DFT results

| Formula | Case | Functional | Remark | Formation energy with the Fermi level at midgap [eV] |
|---|---|---|---|---|
| NASICON-type NaHf2(AsO4)3 | Si_As center, at the allowed chemical potentials that minimize its formation energy | r2SCAN with HSE06 band edges | further charges may be stable | 0.30 |